{"compound": "Ag3Zn2", "space_group": "Fdd2", "method": "r2SCAN", "N_4d(EF) of Ag in states/(eV·Ag atom)": 0.028, "N_3d(EF) of Zn in states/(eV·Zn atom)": 0.004}
{"compound": "Sc10Ga3Ge3", "space_group": "P-62m", "method": "r2SCAN", "N_3d(EF) of Sc in states/(eV·Sc atom)": 0.61, "N_4s(EF) of Ga in states/(eV·Ga atom)": 0.004, "N_4p(EF) of Ga in states/(eV·Ga atom)": 0.24, "N_4s(EF) of Ge in states/(eV·Ge atom)": 0.003, "N_4p(EF) of Ge in states/(eV·Ge atom)": 0.090}
{"compound": "CuAu2Al2", "space_group": "Pmmn", "method": "r2SCAN", "N_3d(EF) of Cu in states/(eV·Cu atom)": 0.13, "N_5d(EF) of Au in states/(eV·Au atom)": 0.081, "N_3p(EF) of Al in states/(eV·Al atom)": 0.38}
{"compound": "Bi14WO24", "space_group": "I4/m", "method": "r2SCAN", "N_6s(EF) of Bi in states/(eV·Bi atom)": 0.099, "N_6p(EF) of Bi in states/(eV·Bi atom)": 0.038, "N_5d(EF) of W in states/(eV·W atom)": 0.38, "N_2p(EF) of O in states/(eV·O atom)": 0.23}